First-principles data

crystal  space group  system  theory  remark  defect formation energy [eV]
In2Ga6P3As5  P1  neutral In-on-Ga antisite (site 3 of 6), 32-atom cell, from the pure elements  mBEEF  doubtful: it includes the strain energy of another functional's geometry  0.4
monoclinic zirconium tantalum titanium silicide (Zr3Ta2Ti3Si8)  Pm  neutral Vac_Ti (site 3 of 3), 32-atom cell, from the pure elements  r²SCAN  -  2.8